Calculated properties

Calculations on NaIBr2 (R-3m) with WC yield a calculated bandgap of 1.1 eV.
With HSE06, we obtain for LiNbO3-type zinc metastannate (+4.5% strain along [1-100], no Poisson relaxation) a calculated bandgap of 2.7 eV. Experimentally, unstrained ZnSnO3 (R3c) has a band gap of 3.4 eV.
With HSE06, we obtain for the silver palladium germanide Ag4Pd4Ge (#139) a calculated bandgap of 0.0 eV.
With HSE06, we obtain for Li3PSe4 (Pmn21) (at 6 GPa) a calculated bandgap of 3.0 eV.